| compound | system | method | remark | log₁₀ of the net reaction rate per surface site (s⁻¹) at 150 °C, side reactions ignored | log₁₀ of the net reaction rate per surface site (s⁻¹) at 250 °C, side reactions ignored | log₁₀ of the net reaction rate per surface site (s⁻¹) at 350 °C, side reactions ignored | log₁₀ of the net reaction rate per surface site (s⁻¹) at 450 °C, side reactions ignored |
|---|---|---|---|---|---|---|---|
| methyl-functionalized amorphous SiO2 (model of SiOCH) with 2.8 Si-CH3/nm² and 1.4 OH/nm² | reaction phenol → OPh* + H* (by O-H scission, opening one of the surface's Si-O bonds), lateral cell area 1.45 nm², under 10 Pa of gas | transition-state theory on r2SCAN+rVV10 | this method missed its lab check on sticking probabilities; one patch of a glass that a learned potential made; the product can fall back, so it assumes a further step that takes 1 s; the slab may have a lower form | -4.7 | -6.0 | -7.2 | -8.0 |